Computed values

DFT (LDA) gives Al2 Ga1 In1 O6 (Cm, #8) (uniaxially strained by +0.5% along [001]) a longest distance from Al to its first shell of neighbours of 2.087 Å and a mean transverse strain of -0.299 %. r2SCAN+D3(BJ) gives AlB<sub>6</sub>N<sub>7</sub> (#42) (2 GPa) a longest distance from Al to its first shell of neighbours of 1.742 Å and a change in volume of -4.460 %. DFT-r2SCAN gives GaAlAsBi (#24) a longest distance from Al to its first shell of neighbours of 2.727 Å. DFT-PBE predicts that NiAl7 (Cmmm) has a longest distance from Al to its first shell of neighbours of 3.097 Å. DFT-PBE predicts that SrLuAl<sub>4</sub>Ge<sub>4</sub> (#10) (+0.8% (001) biaxial strain) has a longest distance from Al to its first shell of neighbours of 2.630 Å and a strain normal to the (001) plane of -0.574 %. DFT-r2SCAN gives In<sub>2</sub>Ga<sub>3</sub>Al<sub>3</sub>N<sub>8</sub> (#6) (-3% (001) biaxial strain) a longest distance from Al to its first shell of neighbours of 1.904 Å and a strain normal to the (001) plane of 1.557 %. DFT-PBEsol gives GaAl<sub>5</sub>P<sub>6</sub> (#8) (+2% (100) biaxial strain) a longest distance from Al to its first shell of neighbours of 2.386 Å and a strain normal to the (100) plane of -2.080 %. DFT-PBEsol predicts that Pt<sub>2</sub>CoNi<sub>2</sub>Al<sub>5</sub> (#12) (uniaxially strained by -1.6% along [010]) has a longest distance from Al to its first shell of neighbours of 3.168 Å and a mean transverse strain of 0.659 %. DFT-PBEsol predicts that GaAl<sub>11</sub> (#38) has a longest distance from Al to its first shell of neighbours of 2.869 Å. DFT-PBE gives Al<sub>2</sub>In<sub>2</sub>BiAs<sub>2</sub>Sb (#25) (uniaxially strained by -2% along [010]) a longest distance from Al to its first shell of neighbours of 2.740 Å and a mean transverse strain of 0.591 %. DFT-PBEsol predicts that GaAl<sub>3</sub>AsSb<sub>3</sub> (#8) (+2% (100) biaxial strain) has a longest distance from Al to its first shell of neighbours of 2.746 Å and a strain normal to the (100) plane of -1.065 %. DFT (LDA) predicts that eta2-AlCu (#12) (+1.2% (001) biaxial strain) has a longest distance from Al to its first shell of neighbours of 2.996 Å and a strain normal to the (001) plane of -0.872 %. DFT-PBEsol predicts that GaAl4P5 (Cm) (+2% biaxial strain in the (001) plane) has a longest distance from Al to its first shell of neighbours of 2.397 Å and a strain normal to the (001) plane of -1.638 %. DFT-PBEsol gives YScAlN3 (P2/c) (at 15 GPa) a longest distance from Al to its first shell of neighbours of 2.203 Å and a change in volume of -6.393 %. DFT-PBEsol predicts that Bi<sub>2</sub>FeAlO<sub>6</sub> (#12) (4 GPa) has a longest distance from Al to its first shell of neighbours of 1.889 Å and a change in volume of -2.435 %. DFT-PBEsol gives PdCu4Al4Sn (Cm) (+0.5% biaxial strain in the (001) plane) a longest distance from Al to its first shell of neighbours of 3.165 Å and a strain normal to the (001) plane of -0.543 %. DFT-PBE gives Ga<sub>2</sub>AlP<sub>3</sub> (#21) (-3% (010) biaxial strain) a longest distance from Al to its first shell of neighbours of 2.354 Å and a strain normal to the (010) plane of 2.631 %. DFT-PBE gives Ga<sub>3</sub>AlO<sub>6</sub> (#8) (uniaxially strained by -2.4% along [010]) a longest distance from Al to its first shell of neighbours of 1.825 Å and a mean transverse strain of 0.669 %. DFT-r2SCAN predicts that CdAl<sub>4</sub>O<sub>7</sub> (#15) (uniaxially strained by +1.2% along [100]) has a longest distance from Al to its first shell of neighbours of 1.804 Å and a mean transverse strain of -0.374 %. DFT-r2SCAN predicts that MgInAlO<sub>4</sub> (#74) (-2.25% (001) biaxial strain) has a longest distance from Al to its first shell of neighbours of 1.958 Å and a strain normal to the (001) plane of 2.197 %. DFT-PBEsol gives InGa<sub>2</sub>Al<sub>2</sub>Sb<sub>5</sub> (#44) a longest distance from Al to its first shell of neighbours of 2.676 Å. DFT-PBEsol gives Ga<sub>3</sub>AlN<sub>4</sub> (#6) (10 GPa) a longest distance from Al to its first shell of neighbours of 1.873 Å and a change in volume of -4.591 %. DFT-PBE gives Zn<sub>2</sub>InAl<sub>3</sub>O<sub>8</sub> (#8) (-1.5% (010) biaxial strain) a longest distance from Al to its first shell of neighbours of 2.049 Å and a strain normal to the (010) plane of 1.502 %. DFT-PBE gives Mn<sub>2</sub>AlSb (#4) (uniaxially strained by +1% along [001]) a longest distance from Al to its first shell of neighbours of 3.137 Å and a mean transverse strain of -0.248 %.